Computed values

diamond(111) with each topmost C atom bonded to one H atom, band of the C-H stretch of CH bonded to three C (16 modes per cell), in-plane cell area of 0.9 nm²; DFT-PBEsol (remark: not checked against measurements; rough, from few k-points); in-plane infrared intensity I$_{x}$ + I$_{y}$ per cell 0.0 km/mol
Ir(111) with fcc-site O at one-quarter-monolayer coverage in a (2×2) arrangement, band of the rock of CH3 bonded to Pt (mixed with the bend of CH bonded to two C and Pt; 6 modes per cell) at the reacting site after the step Pt(MeCp)Me3 → C9H15Pt* + H* (Pt(MeCp)Me3 dissociates at a C-H bond of the ring's methyl), in-plane cell area of 1.0 nm²; r²SCAN+rVV10 (remark: not checked against measurements; the product may have lower forms); per-cell infrared absorption intensity for light polarized normal to the surface 11 km/mol